Computed values

CaF2 (space group Fm-3m), Re on Ca's site | DFT-r2SCAN | Bader charge of the Re atom in charge state -2: 0.17 e | Bader charge of the Re atom in charge state -3: -0.43 e | Bader charge of the Re atom in charge state -4: -1.09 e